DFT results

We ran r²SCAN shifted to the HSE06 gap on InSr2IO6 [C2/m] and found that its n(0) is 2.32, its ε_∞ is 5.39, its refractive index at a wavelength of 589 nm is 2.53, its long-wavelength birefringence is 0.025, its birefringence at a wavelength of 589 nm is 0.043 and its threshold energy for direct absorption of 1 per micrometer is 2.75 eV. We ran r²SCAN shifted to the HSE06 gap on CeNF [R-3m] and found that its n(0) is 2.65, its ε_∞ is 7.00, its refractive index at a wavelength of 589 nm is 3.27, its long-wavelength birefringence is 0.156, its birefringence at a wavelength of 589 nm is 0.219 and its threshold energy for direct absorption of 1 per micrometer is 2.24 eV. When RhNa2KH6 [P-3m1] is calculated with r²SCAN shifted to the HSE06 gap, the n(0) is 1.69, the ε_∞ is 2.86, the refractive index at a wavelength of 589 nm is 1.74, the long-wavelength birefringence is 0.013, the birefringence at a wavelength of 589 nm is 0.010 and the Abbe number is 19. When VMnLi2F6 [R3] is calculated with r²SCAN+U shifted to the HSE06 gap, the n(0) is 1.49, the ε_∞ is 2.22, the refractive index at a wavelength of 589 nm is 1.50, the long-wavelength birefringence is 0.001, the birefringence at a wavelength of 589 nm is 0.002 and the Abbe number is 65. We ran r²SCAN shifted to the HSE06 gap on SnTiF6 [Fm-3m] and found that its n(0) is 1.61, its ε_∞ is 2.58, its refractive index at a wavelength of 589 nm is 1.64, its Abbe number is 25, its threshold energy for direct absorption of 1 per micrometer is 4.22 eV and its calculated offset of the absorption onset above the band gap is 0.30 eV. When CoLi4O4 [P-1] is calculated with r²SCAN+U shifted to the HSE06 gap, the n(0) is 1.96, the ε_∞ is 3.85, the refractive index at a wavelength of 589 nm is 2.08, the long-wavelength birefringence is 0.094, the birefringence at a wavelength of 589 nm is 0.106 and the Abbe number is 8.9. We ran r²SCAN shifted to the HSE06 gap with spin–orbit coupling on PbBe2B2O6 [P-1] and found that its n(0) is 1.84, its ε_∞ is 3.40, its refractive index at a wavelength of 589 nm is 1.88, its long-wavelength birefringence is 0.053, its birefringence at a wavelength of 589 nm is 0.056 and its Abbe number is 34. When C12H17NO3S [P-1] is calculated with r²SCAN+rVV10 shifted to the HSE06 gap, the n(0) is 1.68, the ε_∞ is 2.82, the refractive index at a wavelength of 589 nm is 1.71, the long-wavelength birefringence is 0.219, the birefringence at a wavelength of 589 nm is 0.241 and the Abbe number is 35.